Calculated properties

Q: What does HSE give for Ca2PbZrO6 (R3)?
A: The theoretical band gap is 3.6 eV.

Q: What does r²SCAN give for Hf2B2O7 (Pnma)?
A: The shear modulus is 130 GPa and the Young's modulus is 324 GPa.

Task: estimate the r²SCAN result for CsAg2VSe3S (C2).
Answer: density 4.83 g/cm³, energy above competing phases 44 meV/atom and cohesive energy 3.43 eV/atom

Task: estimate the r²SCAN+U+rVV10 result for Tl23Cu8MoBr48 (P-1).
Answer: bulk modulus 27 GPa